r2SCAN and r2SCAN+rVV10 run on Ga2Te5 (Cc) finished: largest electro-optic tensor element rij = 11.4 pm/V, largest product of the cubed refractive index and the Pockels coefficient = 439 pm/V, largest electro-optic n³r normalised to the permittivity along the field = 34.0 pm/V
r2SCAN+U and HSE06 run on FePO4·H2O (C2/c) finished: clamped-ion dielectric permittivity ε(∞) = 3.27, ε_ionic = 6.42, refraction index = 1.81, optical anisotropy Δn = 0.224, reflectance R (hν < Eg) = 0.083, electronic contribution to the polarizability = 9.03 Å³ per formula unit
HSE06 + SOC run on ZrMgN2 (I41/amd) finished: Seebeck coefficient Sa of the undoped material at 900 K = -490 μV/K, undoped thermopower at 900 K with ∇T along c = 339 μV/K
r2SCAN+U run on CaCrTi(PO4)3 (R3c) finished: mean Ca on-site force constant = 113 N/m, mean Cr on-site force constant = 390 N/m, mean Ti on-site force constant = 397 N/m, mean P on-site force constant = 1003 N/m, mean O on-site force constant = 357 N/m